Computed values

[HSEsol] V₃Te₂ (I4/mmm), Se incorporated on the Te sublattice, 1 in 10: electronic DOS in a window of about ±0.4 eV centered on the Fermi energy = 0.534 states/eV per atom
[GAM] CsSrN₉ (C2/c), C incorporated on the N sublattice (site 2 of 5), 1 in 36: total spin magnetic moment of the cell = 1 Bohr magnetons, maximum local spin moment = 0.413 Bohr magnetons
[DFT-r2SCAN] CaZnAs(010) slab (C2/m), 10.5 Å film: electron affinity (EA) = 2.9 eV
[HISS] La2AgCu (P4/mmm), (110) surface, 5.2 Å film: electron work function = 2.8 eV
[DFT (LDA)] AlGeTe₃, Bi incorporated on the Ge sublattice in a sheet, 1 in 4: electron work function = 5.3 eV
[MS-PBEl] RhPdO₂(101̄0) slab (R3̄m), 5.2 Å film: electronic DOS in a window of about ±0.2 eV centered on the Fermi energy = 0.496 states/eV per atom
[rVV10] ordered Ga₀.₅Al₀.₅Se₀.₅S₀.₅ (P3m1), atomically thin sheet, 4 layers (remark: doubtful): ionization energy = 4.3 eV
[DFT-PBEsol] GaSiGe₂C₃N (Pm): hardness (Vickers, empirical estimate) = 22.10 GPa, longitudinal sound speed in the polycrystalline material = 8.522 km/s, shear sound speed (polycrystalline) = 5.228 km/s, Debye temperature ΘD from the average sound velocity = 764.2 K
[DFT-PBEsol] spinel ZnGa2O4 (Fd-3m), Rh substituting for Zn, 1 in 4: total spin magnetic moment of the cell = 3 Bohr magnetons, maximum local spin moment = 1.865 Bohr magnetons
[DFT-PBEsol] ScAlGe (P4/nmm): lowest ω_opt(Γ) (< 0 if imaginary) = 87.07 cm^-1
[SOGGA11] Sr2Ca2Pt2Pd (R3m): volume = 28 A^3/atom
[r2SCAN+D3(BJ)] PtTa₂S₆ (C2/m), P incorporated on the S sublattice (site 1 of 3), 1 in 18: a-axis lattice constant = 11.89 angstrom, b = 3.250 angstrom, c-axis length = 9.974 angstrom, ⟨d⟩ from the doped site to its 3 NNs = 2.483 angstrom, change in average atomic volume = -0.389 %
[DFT-r2SCAN] Ba₄CaInAl₅ (P6̄m2): a-axis lattice constant = 6.031 angstrom, c-axis length = 10.93 angstrom
[DFT-PBEsol] Au₃In₄Sb₂(010) slab (Immm), 9.4 Å film: specific surface energy = 0.5 J/m2
[BLYP] MgYNi₂Si₂(112̄0) slab (P3̄m1), 6.0 Å film: electron work function = 3.4 eV
[r2SCAN+D3(BJ)] ordered In₀.₅Ga₀.₅S₀.₂₅Se₀.₇₅ (Pm): effective mass of electrons = 0.17 mₑ
[r2SCAN+SOC] Rb₂TcBr₂I₄ (C2/m): electronic DOS in a window of about ±0.2 eV centered on the Fermi energy = 1.174 states/eV per atom
[DFT (LDA)] IrPTe (P213), (001) surface, 6.0 Å film: ionization energy = 5.1 eV
[DFT-r2SCAN] BaPt₂Zn₂ (I4/mmm): electronic DOS in a window of about ±0.4 eV centered on the Fermi energy = 0.344 states/eV per atom
[DFT-r2SCAN] Ti₄TaMn(010) slab (C2/m), 6.6 Å film: mean nearest-neighbor separation = 2.501 angstrom, vertical distance between the film's topmost and bottommost nuclei = 4.585 angstrom, shortest interatomic contact = 2.388 angstrom
[DFT-r2SCAN] MgCu₂SiS₂Se₂(110) slab (Fmm2), 13.8 Å film: specific surface energy = 0.7 J/m2
[LDA+SOC] UO2F2 (R-3m), sheet, 3 layers: calculated Eg (direct) = 1.800 eV
[DFT (LDA)] HfS2Br2 (C2/m) (remark: doubtful): effective mass of electrons = 1.59 mₑ
[DFT-r2SCAN] CaCoPdGe₂ (I4̄m2), neutral Co vacancy, 25-atom cell, from the pure elements (remark: doubtful): ΔEf = 0.6 eV
[PET-MAD-S 1.6 (machine-learned potential)] α-molybdenum diboride (P6/mmm), Cl incorporated on the B sublattice, 1 in 16: energy of substitution = 3.9 eV
[WC] SrNi₂Si (Pmmn), neutral Ni vacancy, 32-atom cell, from the pure elements (remark: doubtful: it includes the strain energy of another functional's geometry): ΔEf = 1.3 eV
[DFT-r2SCAN] Zr₂WTi₂C₅ (R3m), Al incorporated on the Zr sublattice (site 1 of 2), 1 in 8: a-axis lattice constant = 3.156 angstrom, c-axis length = 38.79 angstrom, ⟨d⟩ from the doped site to its 6 NNs = 2.258 angstrom, change in average atomic volume = -1.223 %
[DFT-HSE06] inverse trirutile WV₂O₆ (remark: doubtful): calculated bandgap energy = 1.1 eV
[rMGGAC] Rh₃Bi₂Se₂ (C2/m): electronic DOS in a window of about ±0.4 eV centered on the Fermi energy = 0.463 states/eV per atom
[r2SCAN-L] Ta₄NbVN₆ (P6̄): electronic DOS in a window of about ±0.4 eV centered on the Fermi energy = 0.172 states/eV per atom
[DFT-PBEsol] GST-124 (R3̄m), I incorporated on the Te sublattice (next to 3 Ge and 3 Te), under +1.5% of biaxial strain in the (0001) plane (on the ordered crystal's own axes), 25% I: a-axis lattice constant = 4.309 angstrom, c-axis length = 39.51 angstrom, ⟨d⟩ from the doped site to its 6 NNs = 3.344 angstrom, change in average atomic volume = 3.700 %
[HISS] Ti₅ZnGa₂(100) slab (I4/mmm), 7.9 Å film: calculated bandgap energy = 0.0 eV